DFT results

r2SCAN+rVV10 + harmonic transition-state theory on rescaled rev-vdW-DF2 geometries and vibrations run on inward diffusive transport of F at the mixed Si–Ti termination of Ti5Si3(0001), fluorine coverage 2.1 nm⁻², from the most favorable site on the surface to the most favorable one at most 2.15 Å beneath it (remark: not checked against measurements; the slab may have a lower magnetic state; not fully relaxed) finished: log₁₀(k/s⁻¹) at 200 °C = -8.8, log₁₀(k/s⁻¹) at 300 °C = -5.1, log₁₀(k/s⁻¹) at 400 °C = -2.4
BEEF-vdW + harmonic transition-state theory on rescaled rev-vdW-DF2 geometries and vibrations run on inward migration of atomic fluorine at the (100) surface of rhodium, initial state: most stable surface site, final state: most stable subsurface site down to 2.15 Å, moving atom: the most weakly adsorbed of 6 F per cell (10.4 nm⁻²), others remain adsorbed (remark: not checked against measurements; rough, as the saddle is mainly a motion of other atoms; the saddle leads to a state with another adatom moved) finished: log₁₀(k/s⁻¹) at 200 °C = -12.5, log₁₀(k/s⁻¹) at 300 °C = -8.1, log₁₀(k/s⁻¹) at 400 °C = -5.0
rev-vdW-DF2 + harmonic transition-state theory run on outward diffusion of N at the Al/Ir-terminated IrAl(110) surface, the most weakly bound atom of an adsorbed layer of 5.9 N atoms/nm² (3 per cell), with the others left on the surface, from its most stable site up to 2.15 Å deep to that on the surface (remark: not checked against measurements; the layer reconstructs the surface, and other reconstructions may be lower; a lower route may have been missed; the saddle leads to a state with another adatom moved) finished: log₁₀(k/s⁻¹) at 200 °C = 5.6, log₁₀(k/s⁻¹) at 300 °C = 6.9, log₁₀(k/s⁻¹) at 400 °C = 7.8
r2SCAN+rVV10 + harmonic transition-state theory on rescaled rev-vdW-DF2 geometries and vibrations run on inward migration of atomic hydrogen at the (100) surface of tungsten, H coverage 1.2 atoms/nm², from the most stable subsurface site up to 2.15 Å deep to the most stable site at 2.15–4.3 Å depth, tunneling neglected (remark: the same calculation in rev-vdW-DF2 missed its lab check) finished: log₁₀(k/s⁻¹) at 200 °C = 8.5, log₁₀(k/s⁻¹) at 300 °C = 9.3, log₁₀(k/s⁻¹) at 400 °C = 9.9
RPBE + harmonic transition-state theory on rescaled rev-vdW-DF2 geometries and vibrations run on F out-diffusion at the Si-terminated tetragonal WSi2(112) surface, 4 F adatoms per cell (4.8 nm⁻²), the most weakly bound one resurfacing from its preferred site at most 2.15 Å deep to its preferred surface site while the rest remain adsorbed (remark: not checked against measurements; a host atom moved far off its site; the saddle leads to a state with another adatom moved) finished: log₁₀(k/s⁻¹) at 200 °C = 2.9, log₁₀(k/s⁻¹) at 300 °C = 4.7, log₁₀(k/s⁻¹) at 400 °C = 5.9
transition-state theory on r2SCAN+rVV10 run on Ga2O3 with an amorphous structure, reaction Ga-O + H2 → Ga-H + H-O of one molecule with one Ga-O bond, local geometry of one site selected for a low transition state: Ga–O 1.79 Å, Ga–O–Ga 103°, 4 O nearest neighbours at the attacked Ga, 2 Ga at the leaving O (remark: not checked against measurements; a learned potential made the glass; other bonds change too; the search is unsure in glasses with a metal; reducing the cations instead may be far more favourable; no tunnelling or back reaction) finished: log10 of the first-order rate constant in s⁻¹ at 400 °C for a molecule adjacent to the bond = 8.5, log10 of the first-order rate constant in s⁻¹ at 900 °C for a molecule adjacent to the bond = 9.3
RPBE + harmonic transition-state theory on rescaled rev-vdW-DF2 geometries and vibrations run on inward diffusion of H at the ferromagnetic Co(0001) surface, the most weakly bound atom of an adsorbed layer of 14.7 H atoms/nm² (7 per cell), with the others left on the surface, from its most stable site up to 2.15 Å deep to that 2.15 to 4.3 Å deep, no tunneling (remark: not checked against measurements) finished: log₁₀(k/s⁻¹) at 200 °C = 6.7, log₁₀(k/s⁻¹) at 300 °C = 7.9, log₁₀(k/s⁻¹) at 400 °C = 8.7
transition-state theory on r2SCAN+rVV10 run on InGaZnO4 with an amorphous structure, reaction Zn-O + NH3 → Zn-NH2 + H-O of one molecule with one Zn-O bond, at one 1.95 Å bond picked for a low transition state and for a low product, with the attacked Zn bonded to 4 O, and the leaving O to 2 Zn, 1 Ga and 1 In at angles of 90°, 104° and 157° to the bond (remark: not checked against measurements; a learned potential made the glass; other bonds change too; the search is unsure in glasses with a metal; includes the molecule's move from another atom, where it may react more easily; rough, as the saddle's unstable mode wasn't resolved; the attacked bond doesn't fully break; a higher saddle may lie on the way; no tunnelling or back reaction) finished: log10 of the first-order rate constant in s⁻¹ at 400 °C for a molecule adjacent to the bond = 7.0, log10 of the first-order rate constant in s⁻¹ at 900 °C for a molecule adjacent to the bond = 9.6
transition-state theory on r2SCAN+rVV10 run on porous organosilicate glass (SiCOH) with a CH3:Si ratio of 2:3 (Si27C18O45H54 model), reaction Si-CH3 + HBr → Si-Br + CH4 of one molecule with one Si-CH3 bond, one typical bond, r = 1.84 Å, θ(Si–C–X) = 110°/110°/112°, nearest neighbors of attacked Si: 3 O and 1 C, of leaving C: 3 H and 1 Si (remark: not checked against measurements; the glass is a bond-switching model; may be several orders of magnitude too high; no tunnelling or back reaction) finished: log10 of the first-order rate constant in s⁻¹ at 25 °C for a molecule adjacent to the bond = -20.8, decadic logarithm of the rate in s⁻¹, normalised per bond, with the dissolved molecules in equilibrium with 1 bar of gas at 25 °C = -22.8
rev-vdW-DF2 + harmonic transition-state theory run on outdiffusion of atomic boron at the cobalt/silicon-terminated CoSi2(110) surface, initial state: most stable subsurface site down to 2.15 Å, final state: most stable surface site, 1.2 B atoms nm⁻² (remark: not checked against measurements; a host atom moved far off its site) finished: log₁₀(k/s⁻¹) at 200 °C = 8.8, log₁₀(k/s⁻¹) at 300 °C = 9.5, log₁₀(k/s⁻¹) at 400 °C = 10.0
RPBE + harmonic transition-state theory on rescaled rev-vdW-DF2 geometries and vibrations run on inward migration of atomic hydrogen at the (10-11) surface of ruthenium, 15.1 H atoms per nm² adsorbed (10 per cell), weakest-bound atom only, from the most stable surface site to the most stable site no deeper than 2.15 Å, remaining H left on the surface, over-the-barrier only (remark: not checked against measurements; the saddle leads to a state with another adatom moved) finished: log₁₀(k/s⁻¹) at 200 °C = -0.7, log₁₀(k/s⁻¹) at 300 °C = 1.7, log₁₀(k/s⁻¹) at 400 °C = 3.3
rev-vdW-DF2 + harmonic transition-state theory run on outdiffusion of boron at the ZrSi2(021) surface with Si termination, axes c < a < b, 1.6 B atoms/nm², from its most stable site 2.58 to 5.16 Å deep to that up to 2.58 Å deep (remark: not checked against measurements; metastable, as a structure with a displaced host atom lies lower; the saddle leads to a state with a displaced host atom) finished: log₁₀(k/s⁻¹) at 200 °C = 6.1, log₁₀(k/s⁻¹) at 300 °C = 7.2, log₁₀(k/s⁻¹) at 400 °C = 8.0
transition-state theory on r2SCAN+rVV10 run on amorphous SnO2, reaction Sn-O + NH3 → Sn-NH2 + H-O of one molecule with one Sn-O bond, at one 2.07 Å bond picked as typical, with the attacked Sn bonded to 5 O, and the leaving O to 3 Sn at angles of 113° and 128° to the bond (remark: not checked against measurements; a learned potential made the glass; other bonds change too; the search is unsure in glasses with a metal; includes the molecule's move from another atom, where it may react more easily; the attacked bond doesn't fully break; no tunnelling or back reaction) finished: log10 of the first-order rate constant in s⁻¹ at 400 °C for a molecule adjacent to the bond = 3.9, log10 of the first-order rate constant in s⁻¹ at 900 °C for a molecule adjacent to the bond = 8.0
r2SCAN+rVV10 + harmonic transition-state theory on rescaled rev-vdW-DF2 geometries and vibrations run on B out-diffusion at the ferromagnetic Ni(111) surface, initial state: most stable subsurface site down to 2.15 Å, final state: most stable surface site, 2.1 B atoms nm⁻² (remark: not checked against measurements) finished: log₁₀(k/s⁻¹) at 200 °C = -2.1, log₁₀(k/s⁻¹) at 300 °C = 0.6, log₁₀(k/s⁻¹) at 400 °C = 2.5
transition-state theory on r2SCAN+rVV10 run on La2Si2O7 with an amorphous structure, reaction Si-O + HF → Si-F + H-O of one molecule with one Si-O bond, one site selected for a low-lying product, d(Si–O) = 1.64 Å, attacked Si with 4 O neighbors, leaving O with 1 Si and 2 La, ∠ at O = 96° and 108° from this bond (remark: not checked against measurements; a learned potential made the glass; other bonds change too; may be several orders of magnitude too high; the search is unsure in glasses with a metal; the highest of 2 saddles; includes the molecule's move from another atom, where it may react more easily; rough, as the saddle's unstable mode wasn't resolved; a higher saddle may lie on the way; no tunnelling or back reaction) finished: log10 of the first-order rate constant in s⁻¹ at 25 °C for a molecule adjacent to the bond = -7.0
rev-vdW-DF2 + harmonic transition-state theory run on outward diffusion of N at the Co/Si-terminated CoSi(100) surface, 1.3 N atoms/nm², from its most stable site 2.15 to 4.3 Å deep to that up to 2.15 Å deep (remark: not checked against measurements; a lower route may have been missed) finished: log₁₀(k/s⁻¹) at 200 °C = 3.0, log₁₀(k/s⁻¹) at 300 °C = 4.8, log₁₀(k/s⁻¹) at 400 °C = 6.1
transition-state theory on r2SCAN+rVV10 run on As2Se3 with an amorphous structure, reaction Se-Se + H2 → Se-H + H-Se of one molecule with one Se-Se bond, at a representative 2.37 Å bond whose attacked Se binds 1 Se and 1 As and whose leaving Se binds 1 Se and 1 As at 101° to the bond (remark: not checked against measurements; a learned potential made the glass; other bonds change too; may be several orders of magnitude too high; no tunnelling or back reaction) finished: log10 of the first-order rate constant in s⁻¹ at 25 °C for a molecule adjacent to the bond = -18.0, decadic logarithm of the rate in s⁻¹, normalised per bond, with the dissolved molecules in equilibrium with 1 bar of gas at 25 °C = -25.1
BEEF-vdW + harmonic transition-state theory on rescaled rev-vdW-DF2 geometries and vibrations run on inward diffusive transport of Si at the mixed Al–Ru termination of RuAl(110), 1.3 Si/nm², surface → subsurface (2.15–4.3 Å), most stable sites (remark: not checked against measurements; the saddle leads to a state with a displaced host atom) finished: log₁₀(k/s⁻¹) at 200 °C = -38.3, log₁₀(k/s⁻¹) at 300 °C = -29.4, log₁₀(k/s⁻¹) at 400 °C = -23.2
transition-state theory on r2SCAN+rVV10 run on a-SiO2 with a low mass density, reaction Si-O + H2 → Si-H + H-O of one molecule with one Si-O bond, local geometry of one site selected for a low transition state: Si–O 1.63 Å, Si–O–Si 125°, 4 O nearest neighbours at the attacked Si, 2 Si at the leaving O (remark: not checked against measurements; the glass is a bond-switching model; may be several orders of magnitude too high; no tunnelling or back reaction) finished: log10 of the first-order rate constant in s⁻¹ at 25 °C for a molecule adjacent to the bond = -26.0, decadic logarithm of the rate in s⁻¹, normalised per bond, with the dissolved molecules in equilibrium with 1 bar of gas at 25 °C = -28.0
transition-state theory on r2SCAN+rVV10 run on amorphous Si46N32C26H28 (SiCN:H, [H] = 21 at.%), reaction Si-H + HCl → Si-Cl + H2 of one molecule with one Si-H bond, for cleavage of one typical Si–H bond of length 1.49 Å, Si center bound to 1 H, 1 N and 2 C, departing H bound to 1 Si (remark: not checked against measurements; the glass is a bond-switching model; other bonds change too; this glass's gap and easiest reactions may be those of defects; may be several orders of magnitude too high; no tunnelling or back reaction) finished: log10 of the first-order rate constant in s⁻¹ at 25 °C for a molecule adjacent to the bond = 4.0, decadic logarithm of the rate in s⁻¹, normalised per bond, with the dissolved molecules in equilibrium with 1 bar of gas at 25 °C = -16.7
r2SCAN+rVV10 + harmonic transition-state theory on rescaled rev-vdW-DF2 geometries and vibrations run on inward migration of atomic chlorine at the (111) surface of copper, 2.0 Cl/nm², surface → subsurface (2.15–4.3 Å), most stable sites (remark: not checked against measurements; a whole plane shifted sideways, so it may depend on the slab's size; the saddle leads to a state with a displaced host atom) finished: log₁₀(k/s⁻¹) at 200 °C = -45.7, log₁₀(k/s⁻¹) at 300 °C = -35.7, log₁₀(k/s⁻¹) at 400 °C = -28.6
transition-state theory on r2SCAN+rVV10 run on HfSiO4 with an amorphous structure, reaction Hf-O + CH3OH → Hf-OCH3 + H-O of one molecule with one Hf-O bond, at one 2 Å bond selected for a low transition-state energy, attacked Hf coordinated by 6 O, leaving O by 1 Si and 1 Hf, Hf–O–Si angle 164° (remark: not checked against measurements; a learned potential made the glass; other bonds change too; may be several orders of magnitude too high; the search is unsure in glasses with a metal; includes the molecule's move from another atom, where it may react more easily; no tunnelling or back reaction) finished: log10 of the first-order rate constant in s⁻¹ at 25 °C for a molecule adjacent to the bond = 8.9
transition-state theory on r2SCAN+rVV10 run on amorphous SiBCN with 8 at.% H (Si28B24N54C8H10 model), reaction Si-C + CH3OH → Si-OCH3 + H-C of one molecule with one Si-C bond, one typical bond, r = 1.81 Å, θ(Si–C–X) = 81°/104°/132°, nearest neighbors of attacked Si: 2 N and 2 C, of leaving C: 2 B and 2 Si (remark: not checked against measurements; the glass is a bond-switching model; other bonds change too; this glass's gap and easiest reactions may be those of defects; may be several orders of magnitude too high; rough, as the saddle's unstable mode wasn't resolved; the attacked bond doesn't fully break; no tunnelling or back reaction) finished: log10 of the first-order rate constant in s⁻¹ at 25 °C for a molecule adjacent to the bond = -35.5, decadic logarithm of the rate in s⁻¹, normalised per bond, with the dissolved molecules in equilibrium with 1 bar of gas at 25 °C = -35.5
BEEF-vdW + harmonic transition-state theory on rescaled rev-vdW-DF2 geometries and vibrations run on inward diffusive transport of Cl at the mixed Al–Ni termination of NiAl(110), 1.4 Cl/nm², surface → subsurface (2.15–4.3 Å), most stable sites (remark: not checked against measurements; the saddle leads to a state with a displaced host atom) finished: log₁₀(k/s⁻¹) at 200 °C = -60.5, log₁₀(k/s⁻¹) at 300 °C = -47.8, log₁₀(k/s⁻¹) at 400 °C = -39.0
BEEF-vdW + harmonic transition-state theory on rescaled rev-vdW-DF2 geometries and vibrations run on outward diffusion of Cl at the Al-terminated γ-TiAl(110) surface, indices of the four-atom cell, 1.5 Cl atoms/nm², from its most stable site up to 2.15 Å deep to that on the surface (remark: not checked against measurements; metastable, as a structure with a displaced host atom lies lower; the saddle leads to a state with a displaced host atom) finished: log₁₀(k/s⁻¹) at 200 °C = 11.8, log₁₀(k/s⁻¹) at 300 °C = 12.1, log₁₀(k/s⁻¹) at 400 °C = 12.3
rev-vdW-DF2 + harmonic transition-state theory run on migration of atomic hydrogen out toward the Al-terminated (001) face of θ-phase CuAl2, from the most stable absorbed state of H at depth 2.15–5 Å to that at depth ≤ 2.15 Å, at 1.4 atoms/nm², tunneling ignored (remark: not checked against measurements) finished: log₁₀(k/s⁻¹) at 200 °C = 10.5, log₁₀(k/s⁻¹) at 300 °C = 10.9, log₁₀(k/s⁻¹) at 400 °C = 11.3
transition-state theory on r2SCAN+rVV10 run on amorphous SiOCN with 11 at.% H (Si40O40N18C10H14 model), reaction Si-O + CH3OH → Si-OCH3 + H-O of one molecule with one Si-O bond, at one 1.68 Å bond picked for a low product, with the attacked Si bonded to 2 O, 1 N and 1 C, and the leaving O to 2 Si at an angle of 153° to the bond (remark: not checked against measurements; the glass is a bond-switching model; may be several orders of magnitude too high; no tunnelling or back reaction) finished: log10 of the first-order rate constant in s⁻¹ at 25 °C for a molecule adjacent to the bond = -12.3, decadic logarithm of the rate in s⁻¹, normalised per bond, with the dissolved molecules in equilibrium with 1 bar of gas at 25 °C = -12.3
r2SCAN+rVV10 + harmonic transition-state theory on rescaled rev-vdW-DF2 geometries and vibrations run on outdiffusion of hydrogen at the PtSi(011) surface with Si termination, axes b < a < c, the most weakly bound atom of an adsorbed layer of 10.1 H atoms/nm² (8 per cell), with the others left on the surface, from its most stable site up to 2.37 Å deep to that on the surface, no tunneling (remark: not checked against measurements) finished: log₁₀(k/s⁻¹) at 200 °C = 9.4, log₁₀(k/s⁻¹) at 300 °C = 10.0, log₁₀(k/s⁻¹) at 400 °C = 10.4
transition-state theory on r2SCAN+rVV10 run on amorphous ZnSnO3, reaction Zn-O + NH3 → Zn-NH2 + H-O of one molecule with one Zn-O bond, at one 2.01 Å bond picked for a low transition state, with the attacked Zn bonded to 4 O, and the leaving O to 2 Sn and 1 Zn at angles of 98° and 132° to the bond (remark: not checked against measurements; a learned potential made the glass; other bonds change too; the search is unsure in glasses with a metal; rough, as the saddle's unstable mode wasn't resolved; a higher saddle may lie on the way; no tunnelling or back reaction) finished: log10 of the first-order rate constant in s⁻¹ at 400 °C for a molecule adjacent to the bond = 8.7, log10 of the first-order rate constant in s⁻¹ at 900 °C for a molecule adjacent to the bond = 10.3
BEEF-vdW + harmonic transition-state theory on rescaled rev-vdW-DF2 geometries and vibrations run on outdiffusion of atomic oxygen at the aluminum/rhodium-terminated RhAl(110) surface, initial state: most stable subsurface site down to 2.15 Å, final state: most stable surface site, 1.3 O atoms nm⁻² (remark: not checked against measurements) finished: log₁₀(k/s⁻¹) at 200 °C = 11.4, log₁₀(k/s⁻¹) at 300 °C = 11.6, log₁₀(k/s⁻¹) at 400 °C = 11.7
BEEF-vdW + harmonic transition-state theory on rescaled rev-vdW-DF2 geometries and vibrations run on inward diffusion of O into Si-terminated hexagonal MoSi2(10-11), initial state: most stable surface site, final state: most stable subsurface site down to 2.15 Å, moving atom: the most weakly adsorbed of 4 O per cell (5.6 nm⁻²), others remain adsorbed (remark: not checked against measurements; rough, as the saddle is mainly a motion of other atoms; the saddle leads to a state with a displaced host atom) finished: log₁₀(k/s⁻¹) at 200 °C = -9.2, log₁₀(k/s⁻¹) at 300 °C = -5.3, log₁₀(k/s⁻¹) at 400 °C = -2.5
transition-state theory on r2SCAN+rVV10 run on Al3O3N with an amorphous structure, reaction Al-O + HBr → Al-Br + H-O of one molecule with one Al-O bond, one site selected as typical, initial bond length 1.76 Å, attacked Al linked to 2 O and 2 N, leaving-group O to 3 Al at 93° and 137° to the bond being broken (remark: not checked against measurements; a learned potential made the glass; other bonds change too; may be several orders of magnitude too high; the search is unsure in glasses with a metal; the attacked bond doesn't fully break; no tunnelling or back reaction) finished: log10 of the first-order rate constant in s⁻¹ at 25 °C for a molecule adjacent to the bond = 10.6, decadic logarithm of the rate in s⁻¹, normalised per bond, with the dissolved molecules in equilibrium with 1 bar of gas at 25 °C = -75.5